* Tl2IBr [Amm2]: r2SCAN+rVV10 density 7.16 g/cm³, energy above competing phases 21 meV/atom, cohesive energy 2.73 eV/atom
* tetragonal Na₄PtH₄ [I4/m, No. 87]: r2SCAN+rVV10 net magnetic moment 0.05 μB per atom
* tetragonal YAgSn₂ [P4/mmm, No. 123]: r2SCAN states at Fermi level 0.413 per eV per atom
* orthorhombic Ga₃BO₆ [Pnma, No. 62]: r2SCAN net magnetic moment 0.00 μB per atom